## Hf6PtSn2 [P-62m]
DFT-r2SCAN results
calculated density: 13.04 g/cc
energy above the lowest-energy combination of other phases: -24 meV per atom
energy of cohesion: 6.16 eV atom⁻¹
DOS at EF: 0.59 per eV per atom

## LaBi3Te6 [R3m]
DFT-r2SCAN results
calculated density: 6.80 g/cc
energy above the lowest-energy combination of other phases: 43 meV per atom
energy of cohesion: 3.07 eV atom⁻¹

## half-Heusler MnNiAs
DFT-r2SCAN results
calculated density: 7.10 g/cc
energy above the lowest-energy combination of other phases: -11 meV per atom
energy of cohesion: 4.00 eV atom⁻¹
DOS at EF: 0.29 per eV per atom

## FeZrCl6 [P-31c]
r²SCAN+rVV10 results
calculated density: 3.05 g/cc
energy above the lowest-energy combination of other phases: -10 meV per atom
energy of cohesion: 4.12 eV atom⁻¹

## HfWTc2 [Fm-3m]
DFT-r2SCAN results
calculated density: 14.51 g/cc
energy above the lowest-energy combination of other phases: -48 meV per atom
energy of cohesion: 7.09 eV atom⁻¹
DOS at EF: 0.26 per eV per atom

## In4As3P [I-42m]
r²SCAN+rVV10 results
calculated density: 5.41 g/cc
energy above the lowest-energy combination of other phases: 2 meV per atom
energy of cohesion: 3.27 eV atom⁻¹

## Cs2PbBi2 [Ibam]
r²SCAN+rVV10 results
calculated density: 5.89 g/cc
energy above the lowest-energy combination of other phases: 109 meV per atom
energy of cohesion: 2.30 eV atom⁻¹

## Hf5ZrN5 [C2/m]
DFT-r2SCAN results
calculated density: 12.53 g/cc
energy above the lowest-energy combination of other phases: 49 meV per atom
energy of cohesion: 7.33 eV atom⁻¹
DOS at EF: 0.30 per eV per atom

## K2MoF5 [P2_12_12_1]
r²SCAN+U results
calculated density: 3.35 g/cc
energy above the lowest-energy combination of other phases: -3 meV per atom

## Ca3MgTe4 [Cmmm]
DFT-r2SCAN results
calculated density: 4.39 g/cc
energy above the lowest-energy combination of other phases: 39 meV per atom
energy of cohesion: 3.80 eV atom⁻¹

## Ir7MoN16 [P1]
DFT-r2SCAN results
calculated density: 12.45 g/cc
energy above the lowest-energy combination of other phases: 361 meV per atom
energy of cohesion: 5.20 eV atom⁻¹

## Li2PdPt [R3m]
DFT-r2SCAN results
calculated density: 9.60 g/cc
energy above the lowest-energy combination of other phases: 4 meV per atom
energy of cohesion: 3.76 eV atom⁻¹
DOS at EF: 0.29 per eV per atom

## GeBrF [Pnma]
r²SCAN+rVV10 results
calculated density: 4.04 g/cc
energy above the lowest-energy combination of other phases: 66 meV per atom
energy of cohesion: 3.47 eV atom⁻¹

## Na3WN3 [P2_1/c], ISPIN = 1
DFT-r2SCAN results
calculated density: 4.49 g/cc
energy of cohesion: 4.17 eV atom⁻¹

## MoPdSi [Pnma]
DFT-r2SCAN results
calculated density: 8.96 g/cc
energy above the lowest-energy combination of other phases: 167 meV per atom
energy of cohesion: 5.16 eV atom⁻¹
DOS at EF: 0.50 per eV per atom

## Ti3C2 [P-3m1]
DFT-r2SCAN results
calculated density: 4.61 g/cc
energy of cohesion: 6.70 eV atom⁻¹
DOS at EF: 0.589 per eV per atom